DFT results

Crystal, Space group, Method, Static relative permittivity, lab value
lithium tetrafluoroberyllate, "Cmcm, #63", r2SCAN+rVV10, 7.6, -
Ba2HfWO7, Ama2, r2SCAN+rVV10, 26.9, -
Y2Zr3O9, P1, HSE06, 28.5, -
Y2LiNaO4, "C2, #5", r²SCAN, 22.2, -
Mg2SiTe4, "Pnma, #62", r²SCAN, 12.0, -
NaAlO2, I-42d, r²SCAN, 6.6, -
TiCa2O4, "Pbca, #61", r²SCAN, 59.5, -
CaBa2Sb2, "P-3m1, #164", r2SCAN+rVV10, 17.4, -
ScCdRbTe3, "R-3m, #166", r²SCAN, 12.9, -
CdTl2Te2, "Cmc2_1, #36", r2SCAN+rVV10, 21.9, -
PdLi2F4, "P-1, #2", r²SCAN, 4.7, -
Au2SrO4, "I4_1/a, #88", r²SCAN, 9.6, -
alpha-lead difluoride, -, HSE06, 48.8, PbF2 (phase not stated): static permittivity 29.3
KHfF5, P-1, r²SCAN, 6.3, -
γ-sodium fluoroberyllate, "Pnma, #62", r2SCAN+rVV10, 3.8, -
samarium orthoantimonate, "P2_1/c, #14", r²SCAN, 14.7, -
Re2WMg2O12, "P2_1/c, #14", r²SCAN, 4.7, -
TlPd2S3, R-3m, r²SCAN, 20.2, -
Mg2BaF6, "Fm-3m, #225", r2SCAN+rVV10, 6.8, -
Ti3Pb2O8, "C2/m, #12", r2SCAN+rVV10, 52.4, -
RuTeSe, "P2_13, #198", r²SCAN, 22.0, -
ZrK2As2O6, "R-3m, #166", HSE06, 17.4, -
NaSbP2Se6, "P2_1, #4", r2SCAN+rVV10, 16.6, -
Be2MgP2, "P-3m1, #164", r2SCAN+rVV10, 16.2, -
SrTiN2, P4/nmm, r²SCAN, 25.1, -
RhAsSe, "P2_13, #198", r2SCAN+rVV10, 22.4, -
nitronium hexafluorobromate, "C2/m, #12", r2SCAN+D4, 5.6, -
SrRa2F6, "Immm, #71", HSE06, 8.5, -
cubic dicalcium silicide, -, HSE06, 15.4, -
InHS2, "Pmn2_1, #31", r²SCAN, 19.0, -
NdPaO4, I41/amd, r²SCAN, 25.3, -
Cs2BeSiS4, C2, r2SCAN+rVV10, 6.6, -